Within r2SCAN, tetragonal FeCuGe (P4/nmm) is found to have a reflectivity (450 nm) of 54 %, a reflectivity (550 nm) of 50 %, a reflectivity (633 nm) of 51 % and a reflectivity (650 nm) of 51 %. CuGaF6 (C2/m) was studied in r2SCAN+rVV10, where its average Bader volume per Cu atom equals 7.1 Å3, its average Bader volume per Ga atom equals 6.5 Å3 and its average Bader volume per F atom equals 12.7 Å3.